W on Ga's site with added F near the interface of amorphous SiO2 on amorphous InGaZnO4 (model 2), 2.5 Å into the amorphous InGaZnO4 from interface 1 | TASK (remark: one site in one model; shallow levels aren't counted; includes a wider rearrangement of the stack) | most stable defect charge state with the Fermi energy at the amorphous InGaZnO₄ valence-band edge: 2 e | stable defect charge for the Fermi level at the bottom of the conduction band of amorphous InGaZnO₄: 1 e